Computed values

Ba2Au3InGa4 (P-4m2, No. 115) was studied in r2SCAN meta-GGA, where its lattice constant a equals 4.625 Å and its lattice constant c equals 10.92 Å.
Within r2SCAN meta-GGA, a W dopant on a vanadium site in BaMgAg2V2O8 (P-3, No. 147) (substitution level 1/6) is found to have a lattice constant a of 5.557 Å, a lattice constant c of 7.213 Å, a mean distance from the doped site to its 4 nearest neighbours of 1.787 Å and a change in volume per atom of 1.720 %.